Within DFT (PBE), tetragonal intermetallic RhAuPb4(100) [I422] (film 7.0 angstroms in thickness) is found to have a near-Fermi-level density of states (DOS, window half-width ≈ 0.2 eV) of 0.508 states/eV per atom.